DFT results

one absorbed water molecule (undissociated or split into a hydroxyl pair) in amorphous InGaZnO₄ prepared at a cooling rate of 3 K/ps, at a site beside a void where it rests at charge 0 as two hydroxyls, with O bonded to In at 2.18 Å, In at 2.31 Å, Zn at 2.38 Å, and O bonded to Zn at 2.05 Å, In at 2.12 Å, In at 2.38 Å; HISS (remark: a learned potential made the glass; not checked against measurements, and a related check on crystals missed; one site in one model); energy as two hydroxyls less that as the whole molecule: -0.29 eV